First-principles data

According to r2SCAN+rVV10, one Ca atom on free-standing monolayer 1H-MoTe2 with one Te vacancy in the upper face (where it lands from above) has a net Bader charge of Ca of 1.40 e, a Hirshfeld spin moment of Ca of 0.15 μB, a total spin magnetic moment of 2 μB and a r_min(Ca–Mo) of 3.14 Å.